| crystal | symmetry | measured | theory | shear modulus [GPa] | Young's modulus [GPa] |
|---|---|---|---|---|---|
| K₂ZnSn | P6₃/mmc | - | r²SCAN+rVV10 | 12 | 28 |
| MgSc2S4 | Cmcm | - | r²SCAN | 25 | 67 |
| CmSeI | Pmmn | - | r²SCAN+rVV10 | 13 | 32 |
| Li₂AgBi | Pnma | - | r²SCAN+D4 | 24 | 59 |
| wurtsalt ZnZrN₂ | - | - | r²SCAN | 89 | 231 |
| ordered Sr₀.₅Ca₁.₅PbSnPo₃Te | Fmmm | - | r²SCAN+rVV10 | 23 | 58 |
| ordered MoOBr₀.₅Cl₂.₅ | P2₁ | - | r²SCAN+U+rVV10 | 7 | 17 |
| TiO₂ | Pn-3m | TiO2 (rutile, P42/mnm): shear modulus = 112.4 GPa (298 K, isotropic average), Young's modulus = 290 GPa | r²SCAN | 41 | 114 |
| Cu₃NbTe₄ | P-42m | - | r²SCAN+rVV10 | 20 | 53 |
| Zr₂VMn₃ | P6₃/mmc | - | r²SCAN | 62 | 147 |
| CoZn | P4/nmm | - | r²SCAN | 46 | 124 |
| Fe₂CoNi₃B₃ | Fmmm | - | r²SCAN | 125 | 322 |
| GdBrF | P6₃mc | - | r²SCAN+rVV10 | 25 | 64 |
| O3-NaRhO₂ | - | - | r²SCAN | 76 | 192 |
| La₂Cu(SeO₃)₄ | P2₁/c | - | r²SCAN+U | 22 | 58 |
| LiYVO₄ | Pnma | - | r²SCAN+U | 42 | 107 |